Calculated properties

With RPBE, we obtain for the (110) surface of tetragonal ordered Sc₀.₆In₀.₂Al₀.₂N [No. 107] (4.4 Å film) an ionization potential of 3.35 eV.